compound  space group  system  functional  remark  result
Sc4CoAl3  P4/mmm  ruthenium-on-cobalt substitution, 1 in 4  vdW-DF2  doubtful: it includes the strain energy of another functional's geometry  energy of substitution -0.71 eV
HfTaMn2  P4/mmm  (110) surface, 4.3 Å film  MACE-MPA-0 (machine-learned potential)  -  surface energy γ 2.12 J m-2
B1 AmP  -  -  HSE06  -  largest atomic spin magnetic moment 5.953 Bohr magnetons
PtAu2Zn  P4mm  Al substituting for Zn, 12.5% Al  PBEsol  -  DOS within ~0.4 eV of EF 0.309 states/eV per atom
OsTlOCl4  C2/m  sheet, 1 layer  HSE06  doubtful  electron work function 6.99 eV
Mg6TiO8  Fm-3m  -  PBEsol+U  -  calculated widest gap in the density of states around EF 4.062 eV; calculated occupied-unoccupied gap 4.062 eV
TaNbMnRu3  I4/mmm  -  PBEsol+SOC  -  DOS within ~0.4 eV of EF 0.716 states/eV per atom; largest atomic spin magnetic moment 3.544 Bohr magnetons; largest single-atom μ_orb (magnitude) 0.027 Bohr magnetons; alloy formation enthalpy from the P4/mmm parent compounds Ta2MnRu3 and Nb2MnRu3 -0.089 meV per atom
Ca2AgZn2P3  P63/mmc  neutral phosphorus antisite on the silver site, 48-atom cell, from the pure elements  HSE06  doubtful: it includes the strain energy of another functional's geometry  ΔEf 1.29 eV
WO3  Pm-3m  Cu substituting for W, 12.5% Cu  r2SCAN  -  total magnetization of the cell 5 Bohr magnetons; largest atomic spin magnetic moment 1.152 Bohr magnetons
LaNiAu2  Cmcm  (001)-oriented surface, 15.0 Å film  HISS  -  electron work function 4.22 eV
AuSnSb2  I-42d  neutral gold antisite on the antimony site, 32-atom cell, from the pure elements  r2SCAN  -  ΔEf 0.79 eV
CsRbPdS2  Imm2  -  mTASK  -  effective mass of electrons 1.39 m_0
La3Cu2Zn  P4/mmm  -  r2SCAN  -  cell volume per atom 25.0 Å³/atom
Mg7In2Ga  P3m1  neutral In vacancy (8-fold site), 40-atom cell, from the pure elements  r2SCAN  -  ΔEf 1.40 eV
CsRbNa2Zn2S4  C2  -  B3PW91  -  calculated band gap 3.81 eV
RhNiCu6  P4/mmm  lithium-on-copper substitution (next to 8 Cu and 4 Rh), 1 in 24  r2SCAN  -  energy of substitution -0.28 eV
In3Ga3P5As  Pm  -  HSE06  -  calculated widest gap in the density of states around EF 1.252 eV; calculated occupied-unoccupied gap 1.252 eV
Sr3ZnN  Pm-3m  neutral zinc vacancy, 35-atom cell  r2SCAN  -  DOS within ~0.4 eV of EF 0.692 states/eV per atom
ScHfCoZn  P4mm  zirconium-on-hafnium substitution, 25% Zr  MS-B86bl  -  DOS within ~0.4 eV of EF 0.577 states/eV per atom; spin polarisation near the Fermi level 14.16 %
CuCd2InS4  I-42m  (100)-oriented surface, 11.3 Å film  PET-OMat-S (machine-learned potential)  -  surface energy γ 0.80 J m-2
Co2CuAl2  I4/mmm  -  MACE-MPA-0 (machine-learned potential)  doubtful: it relaxed to a cell whose proportions differ from the given one's by over 8%  enthalpy of formation -0.29 eV atom⁻¹
SrTe3  P-421m  (100) surface, 3.9 Å film  LDA  -  ionization energy 4.65 eV
Ta3Nb5C4  P3m1  tungsten-on-tantalum substitution (site 1 of 3), 1 in 12  r2SCAN  -  energy of substitution 0.98 eV
Nb2V3Ru3  Cmmm  -  r2SCAN  -  mean Nb–neighbor distance (8 nearest neighbors) 2.662 Å
Hf2TiNbN4  I-4m2  (100)-oriented surface, 6.6 Å film  PBEsol  -  electron work function 2.52 eV
NiSO  P4/nmm  -  HSE06  -  DOS within ~0.4 eV of EF 0.269 states/eV per atom
Ta2AlC MAX phase  P63/mmc  iron-on-aluminum substitution, 1 in 8  SevenNet-l3i5 (machine-learned potential)  -  energy of substitution 1.83 eV
CaOBr  C2/m  sheet, 3 layers  HSE06+D3  doubtful  effective mass of electrons 0.84 m_0
chalcopyrite CuAlSe2  -  carbon-on-selenium substitution, 12.5% C  SCAN  -  total magnetization of the cell 0.057 Bohr magnetons; largest atomic spin magnetic moment 0.034 Bohr magnetons
Mg2Ge2SbAs3  C2  -  mBEEF  -  effective mass of electrons 0.10 m_0
La4Sc  I4/mmm  (101)-oriented surface, 3.6 Å film  r2SCAN  -  DOS within ~0.2 eV of EF 3.026 states/eV per atom
Co3CuAl  P2/m  -  PET-OMat-S (machine-learned potential)  -  cell volume per atom 11.6 Å³/atom